Simulation summary

## a-InGaZnO4 obtained at a quenching rate of 3 K ps⁻¹, O atom (of a hydroxyl; neighbours Ga at 1.93 Å (which has 4 O), In at 2.25 Å (5 O), Zn at 2.27 Å (4 O); H at 1.018 Å; 1.02 Å from the defect) at interstitial H (charge -1; as a hydroxyl; nearest metals Zn at 2.4 Å, Ga at 2.5 Å, In at 2.6 Å, In at 2.7 Å and Zn at 3.0 Å)
HSE06 ΔSCF on r2SCAN geometries results
remark: a learned potential made the glass; it may ionize in a larger cell; metals trap two of the electrons, and in HSE06 such forms are almost never as stable as charge +1; includes a lasting rearrangement of the glass; without the cell's charged background, about 0.2 eV higher per unit of positive charge
O 1s core-level binding energy shift relative to the O average in the defect-free film: 1.39 eV

## clean Cu(111), reaction SiH2I2 → SiHI2* + H*, 0.88 nm² surface unit cell
r2SCAN+rVV10 results
remark: not checked against measurements
final-state energy with products adsorbed, relative to reactants at infinite separation: -1.69 eV

## regular Ge-Ge bond near the GeO2/Ge(001) interface, 1.1 Å into the Ge from interface 1, total charge +1, reaction: Ge-H-Ge → Ge-Ge + H on a nearby anion
HISS + transition-state theory with a kT/h prefactor results
remark: one path at one site in one model; more than one step, with one saddle converged; the products have a lower arrangement; not checked against measurements
zero-point-corrected log10 of the reverse reaction rate in s⁻¹ at 125 °C: -5.1
zero-point-corrected log10 of the reverse reaction rate in s⁻¹ at 400 °C: 2.5

## 2-atom W nanocluster on NH2- and H-functionalized Si(100)-(2×1) (one of each per dimer, all NH2 along one edge of the row), best structure found, including reacted configurations
r2SCAN+rVV10 results
remark: this method missed its lab check; may include a change of the surface itself; an atom lies within the surface; it reacts with the surface, and a lower structure may well be missing
per-atom energy with the bulk metal as zero: 3.10 eV
E_b = (E_slab + n E_atom − E_cluster/slab)/n: 5.26 eV

## one Ta atom on free-standing monolayer 1H-MoSe2 with two Se vacancies, one in each face and as close as they can be, where it lands, in a periodic sheet of 79 atoms
r2SCAN+rVV10 results
highest occupied eigenvalue aligned to the electrostatic vacuum potential on the atom's side: -4.80 eV
LUMO energy relative to the vacuum level on the atom's side: -4.18 eV

## gaseous In(O)H, name: hydridooxoindium
binary-encounter-Bethe (BEB) theory on Hartree-Fock orbitals with an ωB97M-V threshold results
remark: not checked against measurements
peak electron-impact TICS: 6.77 Å²
electron kinetic energy at the ionisation cross-section peak (E_peak): 80 eV

## bare C54 TiSi2(001) surface, reaction SiMe3(NMe2) → SiMe3* + NMe2* (with further changes of bonds; SiMe3(NMe2) = (dimethylamino)trimethylsilane), 1.57 nm² surface unit cell
r2SCAN+rVV10 results
remark: not checked against measurements; other bonds change too; the slab has a lower form
ΔE, separated reactants → adsorbed products, annealed surface: -1.36 eV

## Ge_2Si≡Ge• centre near the interface of SiO2 on relaxed Si0.25Ge0.75(001), 0.5 Å deep in Si0.25Ge0.75, measured from interface 2
HSE06 hybrid DFT results
remark: one site in one model
integrated spin density in charge state 0: 1 Bohr magnetons
Ge–Si bond length, the shortest bond of the Ge atom, in charge state 0: 2.466 Å
net atomic charge on the Ge atom from IAO population analysis, charge state 0: -0.07 e
largest local magnetic moment by Hirshfeld analysis, on Ge, charge state 0: 0.59 Bohr magnetons

## carbon-doped oxide (SiCOH) with one CH3 per Si (amorphous Si22C22O33H66 model), reaction Si-O + HCl → Si-Cl + H-O of one molecule with one Si-O bond, one bond chosen as representative, 1.63 Å long, coordination 3 O + 1 C at the attacked Si and 2 Si at the leaving O, angle at that O 145°
r2SCAN+rVV10 results
remark: this method missed its lab check on reaction energies; the glass is a bond-switching model
free energy change of the reaction at 25 °C with every gaseous species at 1 bar: 0.64 eV
free energy change of the reaction at 400 °C with every gaseous species at 1 bar: 1.19 eV
free energy change of the reaction at 900 °C with every gaseous species at 1 bar: 1.89 eV

## gas-phase dissociation AlH(NEt2)⁻ → AlH + NEt2⁻
ωB97M-V//ωB97X-D3(BJ) results
remark: not checked against measurements
ΔE of dissociation at 0 K: 2.76 eV

## gas-phase reaction Al(N(CH3)2)2(MeCp) → AlH(N(CH3)2)(MeCp) + CH3NCH2
transition-state theory on ωB97M-V//PBE0-D3(BJ) with Lindemann falloff results
remark: this method missed its lab check on main-group rates
log10 of the first-order rate constant in s⁻¹ at 300 °C under 100 Pa of N2: -3.4

## indium gallium oxide (amorphous, 1 In per 1 Ga), Ga atom (with a share of the trapped electrons; neighbours O at 1.86, 1.90, 2.01 and 2.18 Å; nearest metal In at 2.65 Å; 1.58 Å from the defect) at an O vacancy (charge 0; the missing O was bonded to 1 In and 3 Ga; nearest metals In at 1.5 Å, Ga at 1.6 Å, Ga at 2.7 Å, Ga at 2.7 Å and Ga at 3.1 Å)
HSE06 ΔSCF on r2SCAN geometries results
remark: not checked against measurements; a learned potential made the glass; includes a lasting rearrangement of the glass
Ga 2p core-level binding energy shift relative to the Ga average in the defect-free film: -0.34 eV

## COOH* → CO2* + H* on Al/Ir-terminated IrAl(110)
RPBE//rev-vdW-DF2 results
remark: not checked against measurements
ΔE of reaction with adsorbates at infinite separation: 0.23 eV

## gaseous AlFCl, name: chlorofluoroaluminium
B2GP-PLYP-D3(BJ)//ωB97X-D3(BJ) results
adiabatic IP: 8.20 eV

## substitutional nitrogen impurity (N_O) in amorphous In-Ga-Zn-O of composition In:Ga:Zn = 4:2:3, site-averaged
DD-PBE0 results
remark: a learned potential made the glass; not checked against measurements, and a related check on crystals missed
reaction energy for filling the oxygen vacancy with ½N2 (charge state 0 → -1, Fermi level at the CBM, negative if favorable): 0.07 eV

## wurtzite AlN containing 16.7 at.% lanthanum relative to total cations, (0001) epitaxial film, biaxial strain of -1%, alloy modelled by one Al40La8N48 SQS, spatially uniform P reversal passing through hexagonal BN-like layers
DFT-LDA results
remark: the same calculation in r2SCAN+rVV10 missed its lab check; real films switch at far lower fields
forward intrinsic coercive field (maximum-slope estimate from the switching path): 45.4 MV/cm
intrinsic coercive field from the maximum slope of the switching path, backward: 45.5 MV/cm

## reaction Si3H8* → SiH3SiH2* + SiH3* on Si-terminated tetragonal MoSi2(112) precovered with 12.1 O per nm², 1.24 nm² surface supercell
optB88-vdW//rev-vdW-DF2 results
remark: the same calculation in rev-vdW-DF2 missed its lab check on clean surfaces' barriers; the layer has a lower arrangement that the search missed; the surface itself rearranges; may include a further rebuilding of the surface; a lower path, on which other bonds change too, may exist; only an estimate, as no saddle converged; it binds differently on the clean surface
transition-state destabilization relative to the clean surface, both energies referenced to the gas (positive = less stable): 0.33 eV

## gas-phase reaction CH3CH2OH + Si(NH2)4 → NH3 + Si(NH2)3(OCH2CH3), second reactant: a molecular model of an amino group; surface modeled: silicon nitride
transition-state theory with Eckart tunneling on ωB97M-V//ωB97X-D3(BJ) results
remark: not checked against measurements
log10 of the ratio of reaction rate to collision rate at 100 °C in the high-pressure limit: -14.4
log10 of the ratio of reaction rate to collision rate at 200 °C in the high-pressure limit: -12.6
log10 of the ratio of reaction rate to collision rate at 300 °C in the high-pressure limit: -11.4
log10 of the ratio of reaction rate to collision rate at 400 °C in the high-pressure limit: -10.5

## barium-doped tetragonal Hf0.5Zr0.5O2 (space group P42/nmc) with Ba on 6.25% of its cation sites and compensating vacancies on 3.12% of its O sites, no applied stress, one SQS realization with cell contents Hf15Zr15Ba2O62
r2SCAN+rVV10 results
remark: the tetragonal cell is distorted, and is tetragonal only on average
effective coordination number of Ba: 7.3
mean bond distance of Ba to its bonded neighbours: 2.602 Å
effective coordination number of Hf: 6.6
mean bond distance of Hf to its bonded neighbours: 2.131 Å
effective coordination number of Zr: 6.7
mean bond distance of Zr to its bonded neighbours: 2.155 Å

## a-InGaZnO (In:Ga:Zn = 4:1:1), In atom (bonded to 4 O; 3.28 Å from the defect) at an O vacancy holding one H (charge -1; as H on metal; the missing O was bonded to 2 In, 1 Ga and 1 Zn; nearest metals Zn at 1.8 Å, In at 1.8 Å, Zn at 2.5 Å, In at 2.7 Å and In at 3.5 Å)
r2SCAN meta-GGA results
remark: not checked against measurements; a learned potential made the glass; it may ionize in a larger cell; metals trap two of the electrons, and in HSE06 such forms are almost never as stable as charge +1; without the cell's charged background, about 0.2 eV higher per unit of positive charge; with the core hole its sign may differ
initial-state contribution to the In 1s binding energy shift from the average over In atoms in the defect-free film: 0.36 eV
initial-state contribution to the In 1s binding energy shift, referenced to the same atom with no defect present: -0.01 eV

## NH2/NH-terminated amorphous Si3N4 (4.3 NH2/nm², 4.3 NH/nm²), reaction [C4H10O3Si]H* + Hf(NMe2)4 → [C4H10O3Si]Hf(NMe2)3* + HNMe2 (Hf(NMe2)4 = tetrakis(dimethylamido)hafnium) at a full inhibitor layer of butyltrihydroxysilane (bound by Si(nBu)(OH)3 + NH2* → SiC4H11O3* + NH3; 3.4 per nm²), less one molecule per cell,, 1.16 nm² surface unit cell
ωB97M-V//r2SCAN+rVV10 results
remark: not checked against measurements; an unconfirmed saddle; its edge-sharing tetrahedra may be unusually reactive; one patch of a glass that a learned potential made; the reference layer relaxed to a lower form; the slab has a lower form
transition-state energy relative to the separated reactants: -1.24 eV
activation energy from the adsorbed state: 0.13 eV

## HfO2 (Pca21, No. 29), V_{Hf}-V_{O} pair, charge -3, spin 1/2, on the O site with 3 Hf at a mean 2.10 Å, about C1 symmetry, nucleus: O with 2 Hf at 1.93 to 1.99 Å, 3.16 Å from the atom with the most spin
r2SCAN on HSE06 geometries results
remark: the electron may be partly the host's own; in a test radical the isotropic part was over 25% off the all-electron value
isotropic ¹⁷O hyperfine constant A_iso: -11.8 MHz
electron–nuclear dipolar coupling constant T for ¹⁷O (A∥ = A_iso + 2T): -1.70 MHz

## N on O's site in amorphous In-Ga-Zn oxide (In:Ga:Zn = 2:3:1), mean over sites, Fermi level at the conduction band minimum, against ½N2 and ½O2
HISS results
remark: a learned potential made the glass; not checked against measurements, and a related check on crystals missed; a single hole may be bound too weakly
defect formation energy, q = 0: 4.84 eV

## the gas-phase silylation Rh(CH2CHCH2)(CO)2 + SiH4 → Rh(SiH3)(CO)2 + CH3CHCH2
ωB97M-V//ωB97X-D3(BJ) results
Eckart-barrier tunneling enhancement factor at the highest saddle point at 100 °C: 1
Eckart-barrier tunneling enhancement factor at the highest saddle point at 200 °C: 1
Eckart-barrier tunneling enhancement factor at the highest saddle point at 300 °C: 1
Eckart-barrier tunneling enhancement factor at the highest saddle point at 400 °C: 1